formula	case	theory	remark	hydrogen binding energy with respect to interstitial H 5.2 Å into amorphous Al2O3 (positive = bound), Fermi level at the valence-band maximum of amorphous InGaZnO4 [eV]	E_bind (> 0 if bound) relative to interstitial H 5.2 Å into amorphous Al2O3, EF at mid-gap (a-InGaZnO4) [eV]	binding energy of H relative to interstitial H at 5.2 Å into the amorphous Al2O3, positive for bound, EF at the a-InGaZnO4 CBM [eV]
near-interface Ti_Al plus H in an a-Al2O3/a-InGaZnO4 stack	1.3 Å into the a-Al2O3 from interface 1	r²SCAN	one site in one model; the passivant doesn't stay bonded at the defect; its depth differs with its charge; not checked against measurements	0.14	0.14	0.14